Calculated properties

r2SCAN+rVV10 gives the etch step (*Si)2(*SiH)SiF + HF(g) + H2O(g) → (*Si)2SiF2 + *SiH2 + H2O(g) (HF breaking the Si-Si dimer bond, with H2O as the proton's relay; doped with P; P in place of a subsurface Si, two bonds from the site) on hydrogen-passivated Si(100)-2×1 surface with one hydrogen atom on each dimer atom (1.18 nm² surface cell) (remark: a state is metallic, and so sensitive to the k-mesh; the saddle covers only part of the step) a transition-state shift in the cell's outward dipole moment, referenced to the surface before the step of 0.44 e Å, a charge q on the reacting F at the TS geometry by Hirshfeld partitioning of -0.16 e and a charge q on the reacting O at the TS geometry by Hirshfeld partitioning of -0.08 e. r2SCAN+rVV10 predicts that the etch step (*O)2ZrF2 + H2O(g) → (*O)ZrF2(OH)···*OH (H2O adding across the Zr-O back bond; once the site has reacted with 1 HF; Zr in place of the reacting Si atom; the site also has a dative bond to *OH) on (101) surface of α-cristobalite SiO2 with a single-silanol density of 4.9 nm⁻² (1.63 nm² surface cell) has a dipole change Δμ per cell along the outward surface normal (adsorbed-product state minus starting surface) of -0.03 e Å. r2SCAN+rVV10 predicts that the etch step (*Ge)(*GeH)(*Si)SiH + H2O(g) → (*GeH)(*Si)SiH(OH) + *GeH (H2O breaking the Si-Ge back bond) on Si0.5Ge0.5(100)-2×1 with one H saturating the dangling bond of each dimer atom (central Si, starting bonds to H/Si/Ge/Ge = 1.49/2.36/2.40/2.45 Å, dissociation of the 2.40 Å bond, 1.22 nm² per cell) (remark: one random arrangement of the alloy) has a transition-state shift in the cell's outward dipole moment, referenced to the surface before the step of 0.24 e Å, a charge q on the reacting Ge at the TS geometry by Hirshfeld partitioning of -0.07 e, a charge q on the reacting Si at the TS geometry by Hirshfeld partitioning of 0.18 e, a charge q on the reacting O at the TS geometry by Hirshfeld partitioning of -0.15 e, a charge q on the reacting H at the TS geometry by Hirshfeld partitioning of 0.08 e and a dipole change Δμ per cell along the outward surface normal (adsorbed-product state minus starting surface) of 0.15 e Å.